{"compound": "Y6WTe2", "space_group": "P-62m", "method": "r2SCAN+rVV10", "states at Fermi level with spin-orbit coupling [per eV per atom]": 0.78}